ordered ReS0.5SeTe0.5 (P-1, no. 2), 2D sheet, 1 ML
functional: r2SCAN+D3(BJ)
formation energy per atom: -0.37 eV/atom

ordered WVS3.5Se0.5 (Cm, no. 8), neutral missing W atom (Va_W) (next to 5 S and 1 Se), 24 atoms per supercell
functional: rVV10
remark: doubtful: it relaxed to a cell whose proportions differ from the given one's by over 8%
density of states N(E) averaged over approximately E_F ± 0.4 eV: 0.422 states/eV per atom
spin polarisation of the electronic states near the Fermi level: -22.82 %
total spin moment m_s of the cell: 3.383 μB
largest atomic spin magnetic moment: 0.767 μB

intermetallic Y2Au4Zn5 (Fmmm, no. 69), neutral Au on the Zn site (Au_Zn) (site 3 of 3), 33 atoms per supercell
functional: r2SCAN+SOC
density of states N(E) averaged over approximately E_F ± 0.4 eV: 0.347 states/eV per atom

NiNbP2 (nickel niobium phosphide) (P6_3/mmc, no. 194), W at the Nb position (W_Nb), site fraction 1/8
functional: r2SCAN-L
density of states N(E) averaged over approximately E_F ± 0.4 eV: 0.392 states/eV per atom